DFT results

When the dissociation of adsorbed SiO into adsorbed O and Si atoms on the Si-terminated (111) surface of C54-TiSi2 is calculated with r2SCAN+rVV10//rev-vdW-DF2 (remark: the same calculation in rev-vdW-DF2 missed its lab check), the energy barrier for the surface reaction from the adsorbed initial state is 0.41 eV and the transition-state level on the energy profile, with the gas-phase reactant as zero is -2.14 eV.
When molecular O2 trapped interstitially in an amorphous In/Ga/Zn oxide, In:Ga:Zn = 2:1:3 (charge -1, as a superoxide ion, with O bonded to Zn at 2.01 Å, and O bonded to Ga at 2.14 Å, Zn at 2.31 Å) is calculated with r2SCAN (remark: a learned potential made the glass), the bond length d(O-O) is 1.322 Å, the harmonic wavenumber of the highest localised defect vibration (host immobilised) is 1173 cm^-1 and the ⟨q_Bader⟩ of those O atoms is -0.40 e.